Simulation summary

With r²SCAN+rVV10, we obtain for amorphous Ge23Te40Se37 (remark: a learned potential made the glass; this method failed its lab check; its conductivities tend to be low) a thermal conductivity at 600 K from Allen-Feldman theory of 0.124 W m⁻¹ K⁻¹.